When a Sb substitutional in fcc copper (1 in 27) is calculated with r2SCAN (remark: doubtful), the energy of substitution is 0.82 eV.
We ran optB88-vdW on Ca on the Ga site in SC16 gallium arsenide (#205) (1 in 16) (remark: doubtful: it includes the strain energy of another functional's geometry) and found that its energy of substitution is -1.09 eV.
When Pb on the Ta site (next to 8 Nb) in trigonal Ta₄Nb₅ (#164) (1 in 16) is calculated with r2SCAN, the energy of substitution is 0.42 eV.
We ran PET-OMAD-S (machine-learned potential) on Cd on the Bi site in orthorhombic BiInS₃ (#62) (1 in 8) and found that its energy of substitution is 0.56 eV.
When N substituting for O (next to 3 Ga and 1 Ni) in NiGa2O4 (Imma) (1 in 16) is calculated with HSE06 (remark: not the ground state; doubtful: it includes the strain energy of another functional's geometry), the energy of substitution is 4.40 eV.
We ran LDA on I on the S site (site 4 of 10) in trigonal Hf₂Zr₂NbS₁₀ (#156) (1 in 30) (remark: doubtful: it includes the strain energy of another functional's geometry) and found that its energy of substitution is 0.40 eV.
We ran PBEsol+D3(BJ) on Rb on the Ba site in NiAs-type barium oxide (1 in 18) (remark: doubtful: it includes the strain energy of another functional's geometry) and found that its energy of substitution is 3.65 eV.
When Bi on the Ta site in M'-type yttrium tantalate (1 in 4) is calculated with TM (remark: doubtful: it includes the strain energy of another functional's geometry), the energy of substitution is 7.28 eV.
When Sc substituting for Zr in Mg3ZrCu4 (R-3m) (1 in 4) is calculated with PBEsol, the energy of substitution is -0.24 eV.
When As on the Te site in monoclinic Y₄GeBi₂Te (#10) (1 in 4) is calculated with PET-MAD-S 1.6 (machine-learned potential), the energy of substitution is -0.04 eV.
When Sb on the Al site in titanium aluminum carbide 312 MAX phase (1 in 8) is calculated with HSE06, the energy of substitution is -0.58 eV.
We ran HSE06 on vanadium on the Ga site in wurtzite gallium phosphide (#186) (1 in 18) and found that its energy of substitution is 0.19 eV.
We ran r2SCAN+D3(BJ)-ATM on Mo on the Nb site in tetragonal KNaLaNbO₅ (#129) (1 in 4) and found that its energy of substitution is 3.11 eV.
We ran r2SCAN+D3(BJ)-ATM on N on the O site in rhombohedral Ba₂LaTaO₆ (#148) (1 in 18) and found that its energy of substitution is 5.38 eV.
When S substituting for As (site 1 of 3) in AgSn2As3 (Cc) (1 in 18) is calculated with PBEsol, the energy of substitution is -0.02 eV.
When Ba on the Cs site in hexagonal CsCaAt₃ (#194) (1 in 6) is calculated with PBEsol (remark: doubtful: a reported test of magnetic order or of stability may not show what is said of it), the energy of substitution is 1.35 eV.
When Na on the vanadium site in paramontroseite vanadium dioxide (#62) (1 in 8) is calculated with r2SCAN, the energy of substitution is 2.53 eV.
We ran r2SCAN on Si on the As site in rhombohedral Li₄BaAs₂ (#166) (1 in 14) and found that its energy of substitution is 3.12 eV.
When Cd on the Au site in tetragonal AuCu₂SbS₄ (#121) (1 in 4) is calculated with HSE06 (remark: doubtful: it includes the strain energy of another functional's geometry), the energy of substitution is -0.86 eV.
We ran r2SCAN on Y on the Hf site (6-fold site) in monoclinic Hf₃Co₄Ge₂Si₂ (#12) (1 in 9) and found that its energy of substitution is -0.14 eV.
We ran PBEsol on N substituting for O (next to 2 Ni) in Y2Ni2O7 (Fd-3m) (1 in 28) (remark: doubtful: the cell isn't fully relaxed) and found that its energy of substitution is 3.68 eV.
We ran r2SCAN on Ga on the B site in tetragonal Sc₂Rh₄Cu₂B (#139) (1 in 4) and found that its energy of substitution is 1.99 eV.
We ran r2SCAN on La on the Sr site (15-fold site) in monoclinic Sr₃Ir₂Ga₄ (#12) (1 in 12) and found that its energy of substitution is -0.73 eV.
We ran r2SCAN+SOC on vanadium on the Nb site in tetragonal LaNb₂Al₄ (#139) (1 in 8) and found that its energy of substitution is 0.47 eV.